Calculated properties

IrRhCoAl₃ (space group Pmm2, No. 25) was studied in DFT-PBEsol, where its lattice constant a equals 2.946 Å, its lattice constant b equals 4.149 Å and its lattice constant c equals 12.43 Å.
Within DFT-r2SCAN, TiPtGa (space group P6₃/mmc, No. 194) is found to have a density of states within about 0.2 eV of the Fermi level of 0.566 states/eV per atom.
Neutral antisite S on the Se sublattice in ordered LuSe₀.₇₅S₀.₂₅ (space group Pm-3m, No. 221) (32-atom simulation cell) was studied in DFT-PBEsol, where its density of states within about 0.4 eV of the Fermi level equals 0.454 states/eV per atom.
the (11-20) MgHfAs₂ surface (space group R-3m, No. 166) (film 7.6 angstroms in thickness) was studied in DFT-HSE06 (remark: doubtful: it includes the strain energy of another functional's geometry), where its surface energy equals 1.0 J/m².